First-principles data

We ran HSE06 on r²SCAN geometries on an H atom (neighbours Zn at 1.67 Å (which has 4 O), In at 1.91 Å (5 O); nearest O at 2.31 and 2.31 Å) with the most spin in its sphere at interstitial H (charge 0; as H on metal; nearest metals Zn at 1.7 Å, In at 1.9 Å, Ga at 2.8 Å, Zn at 2.8 Å and In at 2.9 Å) in amorphous-phase InGaZnO4 (remark: a learned potential made the glass; the structure isn't a minimum in HSE06; this form is never the stable one in HSE06) and found that its A_iso(¹H) is 739 MHz, its ¹H HFCC (smallest-magnitude principal component) is 736 MHz, its principal hyperfine parameter Aii of ¹H (second largest in magnitude) is 737 MHz and its ¹H hyperfine coupling tensor principal component (largest in magnitude) is 742 MHz.
We ran HSE06 on r²SCAN geometries on an H atom (no metal; nearest O at 2.38 and 2.60 Å) with the most spin in its sphere at interstitial H (charge 0; as unbonded H; nearest metals Ga at 2.6 Å, Ga at 2.9 Å, Ga at 2.9 Å, Ga at 2.9 Å and Ga at 3.0 Å) in amorphous Ga2O3 (remark: a learned potential made the glass; the structure isn't a minimum in HSE06; this form is never the stable one in HSE06) and found that its A_iso(¹H) is 1392 MHz, its ¹H HFCC (smallest-magnitude principal component) is 1388 MHz, its principal hyperfine parameter Aii of ¹H (second largest in magnitude) is 1391 MHz and its ¹H hyperfine coupling tensor principal component (largest in magnitude) is 1396 MHz.
We ran LAK on r²SCAN geometries on an H atom (neighbours Ga at 1.58 Å (which has 3 O); nearest O at 2.69 and 2.72 Å) at an O vacancy holding one H (charge 0; as H on metal; the missing O was bonded to 3 In and 1 Ga; nearest metals Ga at 2.2 Å, In at 2.4 Å, In at 2.5 Å, In at 2.6 Å and Zn at 3.1 Å) in amorphous InGaZnO_x (In/Ga/Zn molar ratio 1/2/1) (remark: not checked against measurements; a learned potential made the glass; it may ionize in a larger cell; this form is never the stable one in HSE06) and found that its A_iso(¹H) is 19.1 MHz, its ¹H HFCC (smallest-magnitude principal component) is 16.3 MHz, its principal hyperfine parameter Aii of ¹H (second largest in magnitude) is 16.9 MHz and its ¹H hyperfine coupling tensor principal component (largest in magnitude) is 24.0 MHz.
When an H atom (neighbours Zn at 1.80 Å (which has 3 O), Zn at 1.83 Å (4 O); nearest O at 2.32 and 2.42 Å) with the most spin in its sphere at interstitial H (charge 0; as H on metal; nearest metals Zn at 1.8 Å, Zn at 1.8 Å, Ga at 2.5 Å, Zn at 2.9 Å and Zn at 3.0 Å) in amorphous In-Ga-Zn oxide (In:Ga:Zn = 1:1:2) is calculated with LAK on r²SCAN geometries (remark: a learned potential made the glass; the structure isn't a minimum in HSE06; this form is never the stable one in HSE06), the A_iso(¹H) is 755 MHz, the ¹H HFCC (smallest-magnitude principal component) is 753 MHz, the principal hyperfine parameter Aii of ¹H (second largest in magnitude) is 754 MHz and the ¹H hyperfine coupling tensor principal component (largest in magnitude) is 758 MHz.
When an H atom (nearest O at 0.990 and 2.41 Å; its O has Ga at 1.96 Å (which has 5 O), In at 2.18 Å (6 O), Zn at 2.29 Å (5 O)) at an O vacancy holding two H (charge +1; as one H on metal and a hydroxyl; the missing O was bonded to 2 Ga and 2 Zn; nearest metals Zn at 1.7 Å, Ga at 1.9 Å, Ga at 2.3 Å, Zn at 2.5 Å and Ga at 3.4 Å) in amorphous InGaZnO_x (In/Ga/Zn molar ratio 1/3/2) is calculated with r2SCAN (remark: not checked against measurements; a learned potential made the glass; it may ionize in a larger cell; this form is never the stable one in HSE06), the A_iso(¹H) is -15.4 MHz, the ¹H HFCC (smallest-magnitude principal component) is 29.0 MHz, the principal hyperfine parameter Aii of ¹H (second largest in magnitude) is -35.0 MHz and the ¹H hyperfine coupling tensor principal component (largest in magnitude) is -40.0 MHz.